Calculated properties

| formula | system | method | remark | ¹⁷O quadrupole coupling constant (C_Q) [MHz] |
|---|---|---|---|---|
| amorphous InGaZnO4 of low density (5.53 g/cm³) | O atom (bonded to 1 In, 1 Ga and 1 Zn; 2.77 Å from the defect) at interstitial H (charge -1; as H on metal; nearest metals In at 1.7 Å, Ga at 2.9 Å, In at 2.9 Å, Ga at 3.4 Å and Ga at 3.5 Å) | HSE06 on r²SCAN geometries | such values missed their lab check; a learned potential made the glass; usually not the lowest form at this charge; includes a lasting rearrangement of the glass | 5.07 |